First-principles data

crystal & space group & method & mean Bader basin volume (La) [Å³] & mean Bader basin volume (Rh) [Å³] & mean Bader basin volume (Sn) [Å³] & mean Bader basin volume (B) [Å³] \\
\hline
La2Rh5SnB2 & P4/mbm & DFT-r2SCAN & 17.9 & 17.2 & 19.8 & 8.4 \\